Computed values

N12 predicts that orthorhombic FePt5 [Cmmm] (alternating spin-up and spin-down (001) planes) (remark: doubtful: it includes the strain energy of another functional's geometry) has an energy relative to the ferromagnetically initialized state of 35.16 meV per Fe atom.

WC gives CaFe4Sb12 [Im-3] (no spin) (remark: doubtful: it includes the strain energy of another functional's geometry) an energy relative to the ferromagnetically initialized state of 27.29 meV per Fe atom.

BLYP gives FeSnPb [Ima2] (spins alternating (001) planes) (remark: doubtful: it includes the strain energy of another functional's geometry) an energy relative to the ferromagnetically initialized state of 39.28 meV per Fe atom.

vdW-DF-cx predicts that tetragonal Ba2FeF6 [I4/mmm] (nonmagnetic calculation) (remark: doubtful: it includes the strain energy of another functional's geometry) has an energy relative to the ferromagnetically initialized state of 1352 meV per Fe atom.

HISS gives Cd3Y4Fe2 [P2/m] (no spin) (remark: doubtful: it includes the strain energy of another functional's geometry) an energy relative to the ferromagnetically initialized state of 1315 meV per Fe atom.

DFT (r2SCAN) predicts that trigonal FePtF6 [P-31c] (alternating spin-up and spin-down (0001) planes) (remark: doubtful) has an energy relative to the ferromagnetically initialized state of 183.8 meV per Fe atom.

WC predicts that hexagonal CsFeI3 [P63/mmc] (nonmagnetic calculation) (remark: doubtful: it includes the strain energy of another functional's geometry) has an energy relative to the ferromagnetically initialized state of 993.1 meV per Fe atom.

hybrid DFT (HSE06) gives tetragonal Fe4PdPtB4 [P4/m] (alternating spin-up and spin-down (001) planes) (remark: doubtful: it includes the strain energy of another functional's geometry) an energy relative to the ferromagnetically initialized state of -32.44 meV per Fe atom.

hybrid DFT (HSE06) gives tetragonal Hf4FeZn3 [P4/mmm] (alternating spin-up and spin-down (001) planes) (remark: doubtful: it includes the strain energy of another functional's geometry) an energy relative to the ferromagnetically initialized state of 1.24 meV per Fe atom.

BLYP gives tetragonal Sc2FeZn4Ge2 [I4/mmm] (nonmagnetic calculation) (remark: doubtful: it includes the strain energy of another functional's geometry) an energy relative to the ferromagnetically initialized state of 448.0 meV per Fe atom.

AM05 predicts that FeGe2 [P4/mmm] (spins alternating (110) planes) (remark: doubtful: it includes the strain energy of another functional's geometry) has an energy relative to the ferromagnetically initialized state of -0.13 meV per Fe atom.

hybrid DFT (HSE06) predicts that rhombohedral CdFeC2O6 [R-3] (alternating spin-up and spin-down (10-10) planes) (remark: doubtful: it includes the strain energy of another functional's geometry) has an energy relative to the ferromagnetically initialized state of -104.5 meV per Fe atom.